First-principles data

an O vacancy near the interface of monoclinic HfO2(001) on amorphous SiO2 (1.9 Å into the amorphous SiO2 from interface 2, at a site bonded to 2 Si) was studied in TASK (remark: one site in one model; a nearby site is lower; a lower state of another sort isn't counted; the same calculation in HSE06 missed its lab check), where its (+2/0) charge transition level above the VBM of monoclinic HfO2 equals 1.92 eV.